Calculations on ScZr₃O (No. 221) with SOGGA11 yield a density of states within about 0.2 eV of the Fermi energy of 1.034 states/eV per atom. Calculations on LaAgNiZn (No. 160) with r2SCAN meta-GGA yield a density of states within about 0.2 eV of the Fermi energy of 0.610 states/eV per atom, an average band velocity magnitude at E_F of 4.362 10⁵ m/s, a direction-averaged Drude plasma frequency of 4.462 eV, an unscreened plasma energy in the basal plane of 4.987 eV, an unscreened plasma frequency along c of 3.160 eV and a ρ_0λ averaged over transport directions of 13.71 10⁻¹⁶ Ω m². Calculations on CaPdAuGa2 (I-4m2) with r2SCAN-L yield a density of states within about 0.2 eV of the Fermi energy of 0.436 states/eV per atom. Calculations on VRh₃ (No. 221) with SCAN yield a density of states within about 0.2 eV of the Fermi energy of 0.517 states/eV per atom and an average band velocity magnitude at E_F of 5.257 10⁵ m/s.